Simulation summary

Calculations on SnAsO4F (C2/m) with SevenNet-0 (machine-learned potential) yield a lowest optical phonon at the zone centre (negative if imaginary) of -79.10 cm⁻¹.
Calculations on CaFeIrGe2 (I-4m2) with SevenNet-l3i5 (machine-learned potential) yield a bulk modulus of 89 GPa.
Calculations on TiPt4SSe9 (P3m1) with rev-vdW-DF2 yield a volume of 20.9 Å³ per atom.
Calculations on LaIBr (P21/m) with TM yield a density of states within about 0.2 eV of the Fermi level of 0.714 states/eV per atom.